{"formula": "Al4N2AsSb", "sg": "Pmm2", "xc": "r2SCAN", "density of states within about 0.2 eV of the Fermi level [states/eV per atom]": 0.193}
{"formula": "Rb2KCu3P2", "sg": "R-3m, rhombohedral", "xc": "PBEsol", "transverse speed of sound in a polycrystal [km/s]": 1.543, "elastic Debye temperature [K]": 178.1}
{"formula": "TiNi3SiGe", "sg": "P-6m2, hexagonal", "case": "under 2 GPa", "xc": "vdW-DF2", "volume [Å³ per atom]": 13.6}
{"formula": "La2Sc3GaN6", "sg": "Pm, monoclinic", "xc": "PET-OMAD-S (machine-learned potential)", "lowest optical phonon at the zone centre (negative if imaginary) [cm⁻¹]": 39.17}